DFT results

Formula & Symmetry & Theory & Remark & Result \\
\hline
Ti3Cu & Pm-3n & GGA-PBEsol & - & ν$_{VRH}$ 0.310; polycrystalline longitudinal sound velocity 6.077 km s⁻¹; v$_{t}$ (polycrystal) 3.190 km s⁻¹; elastic-constant Debye temperature T$_{D}$ 431.5 K \\
NbLuO$_{4}$ & P2/c, No. 13 & MS-B86bl & doubtful: it includes the strain energy of another functional's geometry & E$_{f}$ -3.03 eV per atom \\